Task: estimate the DFT-r2SCAN result for hexagonal LiGaSn [P63mc, hexagonal].
Answer: total magnetic moment per atom 0.0 Bohr magnetons per atom

Q: What does DFT-r2SCAN give for triclinic MgS2O7 [P1, triclinic]?
A: The total magnetic moment per atom is 0.0 Bohr magnetons per atom.

Task: estimate the r2SCAN+rVV10 result for cubic CaGeO3 perovskite.
Answer: total magnetic moment per atom 0.0 Bohr magnetons per atom

Q: What does r2SCAN+rVV10 give for monoclinic InNb5Te3 [Cm, monoclinic]?
A: The total magnetic moment per atom is 0.0 Bohr magnetons per atom.